{"compound": "amorphous 2:1:1 indium-gallium-zinc oxide", "system": "O atom (bonded to 1 In, 1 Ga and 1 Zn; 3.89 Å from the defect) at an O vacancy (charge 0; the missing O was bonded to 3 In and 1 Zn; nearest metals In at 1.8 Å, In at 2.0 Å, Zn at 2.1 Å, In at 2.6 Å and Ga at 3.3 Å)", "method": "r²SCAN", "remark": "such values missed their lab check; a learned potential made the glass", "¹⁷O quadrupole coupling constant (C_Q) [MHz]": 4.07, "quadrupole asymmetry parameter η": 0.62}
{"compound": "bare Mo(110)", "system": "reaction [C4H9S]* + Hf(NMe2)4 → NMe2* + [C4H9S]Hf(NMe2)3 (Hf(NMe2)4 = tetrakis(dimethylamido)hafnium) at a full inhibitor layer of butanethiol (bound by BuSH → C4H9S* + ½ H2; 5.9 per nm²), 1.54 nm² cell, gas at 10 Pa", "method": "transition-state theory on rev-vdW-DF2//r²SCAN+rVV10", "remark": "not checked against measurements; an inhibitor lifts off the surface, over an unknown barrier; from a constrained structure, not a true saddle; with estimated vibrations", "log10 k_fwd (k_fwd in s⁻¹, adsorbed reactant) at 250 °C": -56.1}
{"compound": "Ti vacancy in a stack of orthorhombic Hf0.5Zr0.5O2 between TiN(111) electrodes", "system": "first atomic layer on the electrode side of interface 1, site bound to 3 N, 1 O and 1 Zr, 6.3×10¹³ defects/cm²", "method": "GGA-PBEsol", "remark": "one site in one model; the defect moves or rebonds away from this site; includes another atom's leaving its site; includes a wider rearrangement of the stack; not checked against measurements", "formation energy at the electrode's Fermi level (against hcp Ti) [eV]": 1.07}
{"compound": "amorphous 4:2:3 indium-gallium-zinc oxide", "system": "O atom (bonded to 1 In, 1 Ga and 2 Zn at 1.85 to 2.28 Å), defect-free quenched configuration #5", "method": "HSE06 on r²SCAN geometries", "remark": "such values missed their lab check; a learned potential made the glass", "¹⁷O quadrupole coupling constant (C_Q) [MHz]": 2.87}